crystal  space group  system  theory  remark  result
Cu4RhMo  F-43m, #216  -  r2SCAN meta-GGA  -  crystal density 10.13 g cm⁻³; average nearest-neighbour interatomic distance 2.493 Å; lattice parameter a 6.672 Å; mean distance between the molybdenum site and the 16 closest atoms 2.797 Å
GdBa2SbO6  P4/mmm, #123  P4/mmm atomic arrangement with 67% mixed pairs  MACE-MPA-0 (machine-learned potential)  -  ΔE relative to the Fm-3m configuration 74.79 meV atom⁻¹
Li3Pt12Co  P4/mmm, #123  -  MACE-MPA-0 (machine-learned potential)  without LO-TO splitting  ω_max(Γ) 353 cm⁻¹
InGa6N7  R3m  -0.5% uniaxial strain along [1-100]  PET-OMAD-S+D3(BJ) (machine-learned potential)  -  average volume per atom 11.7 A^3/atom